Computed values

With MACE-MPA-0 (machine-learned potential), we obtain for AuAgMgGeS4 [I-4, No. 82] (remark: doubtful: the cell and its end members may not have kept one structure) an energy of mixing from MgAg2GeS4 and MgAu2GeS4 in the I-4 structure of -2.826 meV/atom.